Computed values

tetragonal Mg2LuZn4 (I4/mmm); hybrid DFT (HSE06); density of states within about 0.2 eV of the Fermi level: 0.292 states/eV per atom
rhombohedral FrYSe2 (R-3m), +0.8% axial strain in the [11-20] direction; DFT (r2SCAN) (remark: without LO-TO splitting); highest zone-center phonon frequency: 201 cm-1
hexagonal SnHgSe2 (P6_3mc); rVV10; bulk modulus: 30 GPa
tetragonal Ta4WCr (P4/mmm); PET-OMat-S (machine-learned potential) (remark: without LO-TO splitting); highest zone-center phonon frequency: 237 cm-1
trigonal V4Au2CN (P-3m1); r2SCAN+SOC; volume: 12.2 Å³/atom
orthorhombic KTe (Pbam), (001)-plane biaxial strain: -1.6%; DFT (PBEsol); energy relative to the unstrained cell: 1.870 meV/atom; mean in-plane stress, positive in tension: -0.561 GPa
α-HgS, (11-20)-plane biaxial strain: +1.6%; SCAN0; calculated band gap: 3.21 eV; vs measured: unstrained HgS (P3121): band gap 2.1 eV (red form)
SrP4 (P21/c); PET-MAD-S 1.6 (machine-learned potential); lowest optical phonon at the zone centre (negative if imaginary): 58.30 cm⁻¹; mean lattice thermal conductivity at 300 K: 3.249 W/(m K); mean lattice thermal conductivity at 300 K with a single isotope of each element: 3.254 W/(m K)